First-principles data

Task: estimate the HSE06 result for F₁₂LiZn₅ in Cmmm, No. 65.
Answer: computed spin-resolved band gap (one channel) 6.97 eV